HSE06@PBE run on potassium hexafluorostannate(IV) (space group No. 164) finished: calculated smallest valence-to-conduction band gap at the same k-point = 7.666 eV
DFT-PBE run on WMoO6 (space group No. 25), uniaxial [100] strain of +3% finished: calculated smallest valence-to-conduction band gap at the same k-point = 0.743 eV